| compound | symmetry | case | method | result |
|---|---|---|---|---|
| K2Ba3Nb2Re2O13 | I4/mmm, tetragonal | - | r2SCAN | G-modulus 86 GPa; elastic modulus 220 GPa |
| ThZr2S6 | P31m, trigonal | - | r2SCAN+rVV10 | V/N 24.9 Å³ per atom |
| CoPd5In9 | P31m, trigonal | double counting: fixed, kelvin: 600 | PBEsol+DMFT at 600 K with a fixed double counting, paramagnetic | energy gap from paramagnetic DMFT 0.0 eV; correlation-induced mass enhancement calculated with DMFT 1.20; γ per formula unit (DMFT) 12.0 mJ/(mol K²); max. long-lived local moment m_z (DMFT, PM phase) 0.30 Bohr magnetons; maximum instantaneous local moment along a single axis (DMFT) 1.46 Bohr magnetons |
| Zr(HPO4)F2 | P2, monoclinic | - | r2SCAN+rVV10 | bulk modulus K 46 GPa |
| Y2Zn2TaN5 | Cm | - | r2SCAN | V/N 13.4 Å³ per atom |
| MoTcP2 | Pmn2_1, orthorhombic | - | r2SCAN | formation energy per atom -0.59 eV/atom |
| Y2BiNiO6 | Fmmm | - | r2SCAN+U+rVV10 | density 7.06 g/cm^3; energy above the convex hull of competing phases 167 meV per atom; Fermi-level density of states 0.14 per eV per atom |
| Sc2Ta3Ir5 | P21/m | - | r2SCAN | V/N 16.3 Å³ per atom |